First-principles data

Formula; Case; Theory; Remark; Result
low-density amorphous InGaZnO₄ (4.75 g/cm³); "O atom (bonded to 1 In, 1 Ga and 1 Zn; 2.42 Å from the defect) at an O vacancy holding two H (charge +2; as one H on metal and a hydroxyl; the missing O was bonded to 2 In, 1 Ga and 1 Zn; nearest metals Zn at 2.0 Å, Ga at 2.1 Å, In at 2.6 Å, In at 2.7 Å and Ga at 3.3 Å)"; HSE06 on r2SCAN geometries; "such values missed their lab check; a learned potential made the glass"; ¹⁷O C_Q 4.88 MHz
amorphous multicomponent oxide with In, Ga and Zn cations in a mole ratio of 2:2:1; O atom (bonded to 2 In and 1 Ga at 1.81 to 2.14 Å), quenched sample no. 8, free of defects; r2SCAN with semicore states; "such values missed their lab check; a learned potential made the glass; the sign means little, as η is near 1"; ¹⁷O C_Q 4.22 MHz
amorphous multicomponent oxide with In, Ga and Zn cations in a mole ratio of 1:3:2; "O atom (bonded to 3 In and 1 Ga; 3.23 Å from the defect) at interstitial H (charge +1; as a hydroxyl; nearest metals Zn at 2.4 Å, In at 2.5 Å, In at 2.8 Å, Ga at 2.9 Å and Zn at 2.9 Å)"; r2SCAN; "such values missed their lab check; a learned potential made the glass"; "¹⁷O C_Q -2.63 MHz; quadrupolar asymmetry parameter η_Q 0.61"
amorphous multicomponent oxide with In, Ga and Zn cations in a mole ratio of 3:1:2; "O atom (bonded to 4 In; 2.10 Å from the defect) at an O vacancy (charge +2; the missing O was bonded to 3 In and 1 Zn; nearest metals Zn at 1.9 Å, In at 1.9 Å, In at 2.6 Å, In at 2.9 Å and In at 3.0 Å)"; HSE06 on r2SCAN geometries; "such values missed their lab check; a learned potential made the glass"; ¹⁷O C_Q 3.26 MHz
amorphous indium-gallium oxide (3:1 In:Ga); "O atom (bonded to 3 In and 1 Ga; 3.45 Å from the defect) at interstitial H (charge -1; as H on metal; nearest metals In at 1.8 Å, In at 2.0 Å, Ga at 2.8 Å, In at 3.0 Å and Ga at 3.7 Å)"; r2SCAN; "such values missed their lab check; a learned potential made the glass; usually not the lowest form at this charge"; "¹⁷O C_Q -3.10 MHz; quadrupolar asymmetry parameter η_Q 0.78"
amorphous multicomponent oxide with In, Ga and Zn cations in a mole ratio of 1:4:1; "O atom (bonded to 3 Ga; to 3 Ga and 1 Zn without the defect; 2.89 Å from the defect) at an O vacancy holding one H (charge +1; as H on metal; the missing O was bonded to 1 In and 2 Ga; nearest metals Zn at 2.0 Å, In at 2.3 Å, Ga at 2.7 Å, Ga at 3.1 Å and Ga at 3.4 Å)"; LAK on r2SCAN geometries; "such values missed their lab check; a learned potential made the glass; includes a lasting rearrangement of the glass"; ¹⁷O C_Q 4.83 MHz
amorphous multicomponent oxide with In, Ga and Zn cations in a mole ratio of 4:1:1; "O atom (bonded to 3 In and 1 Zn; 2.84 Å from the defect) at an O vacancy (charge +2; the missing O was bonded to 4 In; nearest metals In at 2.3 Å, In at 2.3 Å, In at 2.5 Å, In at 2.6 Å and Ga at 3.7 Å)"; HSE06 on r2SCAN geometries; "such values missed their lab check; a learned potential made the glass"; ¹⁷O C_Q 2.12 MHz
amorphous gallium-zinc oxide (2:1 Ga:Zn); O atom (bonded to 2 Ga and 1 Zn at 1.81 to 2.00 Å), quenched sample no. 1, free of defects; r2SCAN; "such values missed their lab check; a learned potential made the glass"; "¹⁷O C_Q 5.20 MHz; quadrupolar asymmetry parameter η_Q 0.69"
amorphous multicomponent oxide with In, Ga and Zn cations in a mole ratio of 1:3:6; "O atom (bonded to 1 Ga and 2 Zn; 3.16 Å from the defect) at an O vacancy (charge 0; the missing O was bonded to 1 In, 2 Ga and 1 Zn; nearest metals Ga at 1.7 Å, Ga at 1.7 Å, Zn at 1.8 Å, In at 2.7 Å and Ga at 3.2 Å)"; LAK on r2SCAN geometries; "such values missed their lab check; a learned potential made the glass"; ¹⁷O C_Q 5.08 MHz
amorphous Ga-Zn oxide (Ga:Zn = 1:1); "O atom (bonded to 1 Ga and 3 Zn; 3.85 Å from the defect) at an O vacancy holding one H (charge -1; as H on metal; the missing O was bonded to 1 Ga and 3 Zn; nearest metals Ga at 1.5 Å, Zn at 1.7 Å, Zn at 1.8 Å, Zn at 2.0 Å and Ga at 3.3 Å)"; HSE06 on r2SCAN geometries; "such values missed their lab check; a learned potential made the glass; metals trap two of the electrons, and in HSE06 such forms are almost never as stable as charge +1"; ¹⁷O C_Q -3.20 MHz
amorphous indium-zinc oxide (1:3 In:Zn); "O atom (bonded to 2 In and 2 Zn; 3.09 Å from the defect) at interstitial H (charge -1; as H on metal; nearest metals Zn at 1.7 Å, Zn at 1.8 Å, In at 2.7 Å, Zn at 2.7 Å and Zn at 2.9 Å)"; LAK on r2SCAN geometries; "such values missed their lab check; a learned potential made the glass; usually not the lowest form at this charge"; ¹⁷O C_Q -1.17 MHz
amorphous multicomponent oxide with In, Ga and Zn cations in a mole ratio of 3:2:1; O atom (bonded to 2 In and 2 Zn at 1.95 to 2.26 Å), quenched sample no. 1, free of defects; LAK on r2SCAN geometries; "such values missed their lab check; a learned potential made the glass; the sign means little, as η is near 1"; ¹⁷O C_Q 0.96 MHz
amorphous indium-gallium oxide (2:1 In:Ga); "O atom (bonded to 3 In and 1 Ga; 3.22 Å from the defect) at an O vacancy (charge +2; the missing O was bonded to 1 In and 2 Ga; nearest metals Ga at 2.1 Å, In at 2.4 Å, Ga at 2.6 Å, In at 3.3 Å and In at 3.3 Å)"; LAK on r2SCAN geometries; "such values missed their lab check; a learned potential made the glass"; ¹⁷O C_Q -2.00 MHz
amorphous multicomponent oxide with In, Ga and Zn cations in a mole ratio of 1:2:1; "O atom (bonded to 2 In, 1 Ga and 1 Zn; 3.43 Å from the defect) at interstitial H (charge +1; as a hydroxyl; nearest metals Ga at 2.5 Å, Ga at 2.5 Å, In at 2.6 Å, Ga at 2.9 Å and Ga at 3.3 Å)"; HSE06 on r2SCAN geometries; "such values missed their lab check; a learned potential made the glass"; ¹⁷O C_Q 2.69 MHz
amorphous indium-zinc oxide (1:5 In:Zn); "O atom (bonded to 4 Zn; 3.58 Å from the defect) at an O vacancy holding two H (charge +2; as one H on metal and a hydroxyl; the missing O was bonded to 1 In and 3 Zn; nearest metals Zn at 1.9 Å, Zn at 2.2 Å, In at 2.3 Å, Zn at 2.8 Å and Zn at 3.1 Å)"; r2SCAN; "such values missed their lab check; a learned potential made the glass"; "¹⁷O C_Q -3.04 MHz; quadrupolar asymmetry parameter η_Q 0.34"
amorphous indium-zinc oxide (5:1 In:Zn); "O atom (bonded to 2 In and 1 Zn; 3.90 Å from the defect) at an O vacancy holding two H (charge 0; as two H on metals; the missing O was bonded to 3 In; nearest metals In at 2.0 Å, In at 2.1 Å, In at 2.3 Å, In at 2.8 Å and In at 3.3 Å)"; LAK on r2SCAN geometries; "such values missed their lab check; a learned potential made the glass"; ¹⁷O C_Q -4.46 MHz